First-principles data

amorphous SiOCN with 11% H (modelled as Si40O40N18C10H14), reaction Si-C + H2O → Si-OH + H-C of one molecule with one Si-C bond, at one 1.98 Å bond picked for a low transition state, with the attacked Si bonded to 3 O and 1 C, and the leaving C to 2 H and 2 Si at angles of 101°, 102° and 140° to the bond, with the molecule beside it, before it reacts / r2SCAN+rVV10 (remark: the glass is a bond-switching model) / Bader charge on the attacked Si atom 3.13 e / QTAIM charge of the leaving C atom -1.27 e / atoms-in-molecules (AIM) net charge of the molecule's oxygen -1.41 e / Bader charge on the transferred H atom 0.66 e